1. WCrB8 [C2/m]: RPBE (remark: doubtful: it includes the strain energy of another functional's geometry) E_f -0.2 eV/atom
2. SnGe2Te3 [Immm]: GGA-PBEsol E_f -0.1 eV/atom
3. PtPdSe3S [P21]: rev-vdW-DF2 E_f -0.3 eV/atom
4. Ag3Au [P4/mmm]: GGA-PBE (remark: doubtful: it includes the strain energy of another functional's geometry) E_f 0.0 eV/atom
5. AgGaO2 [P4/mmm]: PBE+D3(BJ) E_f -0.7 eV/atom
6. SrMnInF7 [C2/c]: PBE+U E_f -3.2 eV/atom
7. GaP [P-6m2]: GGA-PBE E_f 0.1 eV/atom; vs experimental value: GaP (F-43m): formation enthalpy -103.8 kJ/mol (from red phosphorus)
8. Na6CSe [P-6m2]: GGA-PBEsol E_f 0.2 eV/atom